Calculated properties

## the gas-phase dissociation SnH3I → SnH3 + I
ωB97M-V//ωB97X-D3(BJ) results
remark: not checked against measurements
bond dissociation energy at 0 K: 2.69 eV